Calculated properties

PET-OMat-S (machine-learned potential) gives Hf3Ga2 in P4/mbm an average volume per atom of 19.4 Å³ per atom.
DFT (r2SCAN) predicts that TiRh6Au2 in Immm has a cell parameter a of 3.853 angstrom, a b-axis length of 8.271 angstrom, a c of 8.284 angstrom, a calculated density of 13.32 g/cm^3 and a ⟨d$_{NN}$⟩ of 2.675 angstrom.
DFT (PBEsol) predicts that Mg$_{2}$AgAlS$_{4}$ in Ama2 has an enthalpy of formation of -1.07 eV per atom.
EAM (force field) predicts that NiAl$_{3}$ in Pmmm (+1.6% equibiaxial strain in (001), other strain components zero) has an energy relative to the unstrained structure of 5.901 meV/atom and a ⟨σ$_{∥}$⟩ (tension positive) of 3.995 GPa.